First-principles data

| compound | case | functional | remark | result |
|---|---|---|---|---|
| wurtzite-type AlN with lanthanum substituted on 8.33% of the cation sites | (0001) film, εxx = εyy = +2%, single SQS cell (Al₄₄La₄N₄₈) | r2SCAN+rVV10 | - | crystal volume per cation-sublattice site 22.80 Å³; axial ratio 1.544; average internal parameter u 0.3888; σin-plane, mean (+ tensile, − compressive) 7.5 GPa |
| gas-phase protolysis Pt(acac)2 + HCl → Pt(acac)Cl + Hacac | Hacac: acetylacetone (enol), acac: acetylacetonate | PW6B95-D3(BJ)//ωB97X-D3(BJ) | the same calculation in ωB97M-V missed its lab check on transition metals' reaction enthalpies | ΔH of reaction at 298 K 108.4 kJ mol⁻¹ |